| Formula | System | Theory | Remark | Average absolute nuclear quadrupole coupling constant C_Q of ⁶⁷Zn across all sites [MHz] | Mean absolute ⁶⁷Zn C_Q of the 18 ZnO4 sites [MHz] | Mean absolute ⁶⁷Zn C_Q of the 5 ZnO5 sites [MHz] |
|---|---|---|---|---|---|---|
| amorphous InGaZnO4 cooled from the melt at 270 K/ps | 24 Zn atoms, pristine structure from quench run 3 | HSE06 on r2SCAN geometries | such values missed their lab check; a learned potential made the glass | 23.4 | 22.1 | 23.3 |